| Compound | Case | Functional | Remark | Log10 of the rate constant of the reaction from the adsorbed state in s⁻¹ (250 °C) |
|---|---|---|---|---|
| OH-terminated amorphous HfO<sub>2</sub> (6.7 OH nm⁻²) | reaction O-H* + HfCp(NMe2)3 → O-Hf(C5H5)(NMe2)2* + HNMe2 (HfCp(NMe2)3 = (cyclopentadienyl)tris(dimethylamido)hafnium) at a full inhibitor layer of 1,2,4-triazole (bound by triazole + OH* → C2H2N3* + H2O; 4.2 per nm²), 1.19 nm² periodic slab, gas held at 10 Pa | transition-state theory on rev-vdW-DF2//r2SCAN+rVV10 | not checked against measurements; a surface atom is drawn up, over an unknown barrier; from a constrained structure, not a true saddle; one patch of a glass that a learned potential made; with estimated vibrations | -10.0 |